Computed values

At the HSE06 hybrid DFT level, SrCd(SeO3)2 (P21/c) shows a calculated band gap of 5.75 eV.

At the r2SCAN meta-GGA level, Ta6NbCo6 (R-3m) shows a states at the Fermi level of 0.93 per eV per atom.

According to r²SCAN+rVV10, C8H7EuO9S (P-1) has an elastic constant (C44) of 10.6 GPa, an elastic constant (C55) of 19.0 GPa, an elastic constant (C66) of 15.1 GPa, an elastic constant (C14) of -2.5 GPa, an elastic constant (C15) of 7.2 GPa and an elastic constant (C16) of -3.6 GPa.

At the r2SCAN meta-GGA level, YPt3Al2 (P63/mmc) shows a states at the Fermi level per eV per atom of its element (Y 4d) of 0.41, a states at the Fermi level per eV per atom of its element (Pt 5d) of 0.15 and a states at the Fermi level per eV per atom of its element (Al 3p) of 0.21.

At the r²SCAN+rVV10 level, C14H9IN4O2 (P21) shows an electron effective mass of 16.00 m_e.

According to r²SCAN+rVV10, AuIBr3 (P1) has a calculated band gap with spin-orbit coupling of 0.00 eV.

At the r2SCAN meta-GGA level, Ag4TeS4 (I4/m) shows an elastic constant (C16) of 5.7 GPa.

At the r2SCAN meta-GGA level, LiTa3O8 (P21/c) shows a mean Bader charge (Li) of 0.92 e, a mean Bader charge (Ta) of 3.04 e and a mean Bader charge (O) of -1.25 e.